First-principles data

HSE06 ΔSCF on r²SCAN+rVV10 geometries predicts that a C atom (in C2H6In; bonded to 3 H and In; C-In 2.14 Å) of the adsorbed product of the step O-H* + InMe3 → O-InMe2* + CH4 on Al2O3 (amorphous, 7.2 surface OH per nm²) (coverage 0.90 per nm²) (remark: its lab check passed, but had no case like this; one small patch, and a learned potential made the glass; the surface is metastable, as it has a lower form; the product may have lower forms) has a C 1s core-level binding energy (CLBE, from the surface's pre-adsorption vacuum level, aligned to one measured peak) of 288.87 eV.

r²SCAN ΔSCF on r²SCAN+rVV10 geometries gives a C atom (in C16H41HfN4; bonded to 2 H, N and C; C-N 1.48 Å, C-C 1.52 Å; one of 3 alike) of reacted Hf(NEt2)4 (turned into C16H41HfN4 (with H from the slab, on O)) on hydroxylated monoclinic HfO2(-111) surface (2.3 terminal OH/nm², 2.3 bridging OH/nm²) (coverage 0.57 per nm²) (remark: its lab check passed, but had no case like this; other products may be lower) a C 1s core-level binding energy (CLBE, from the surface's pre-adsorption vacuum level, aligned to one measured peak) of 290.60 eV.

PBEsol ΔSCF on r²SCAN+rVV10 geometries gives a C atom (bonded to H, O and 2 C; one of 4 alike) of intact adsorbed Zr(OiPr)4 on α-cristobalite SiO2(101) with 4.9 single silanols per nm² (coverage 0.61 per nm²) (remark: its lab check passed, but had no case like this; at best metastable, as a reacted form is lower) a C 1s core-level binding energy (CLBE, from the surface's pre-adsorption vacuum level, aligned to one measured peak) of 291.38 eV.